Calculated properties

At the r²SCAN+D3(BJ) level, hexagonal BrHIY (P63mc) shows an a of 3.906 Å and a c-axis length of 14.76 Å.